crystal	space group	method	density [g cm⁻³]	nearest-neighbor distance averaged over all atoms [angstrom]	length of lattice vector a [angstrom]	lattice parameter c [angstrom]
Zr<sub>3</sub>C<sub>2</sub>N	No. 193	DFT (PBEsol)	6.963	2.301	5.663	5.353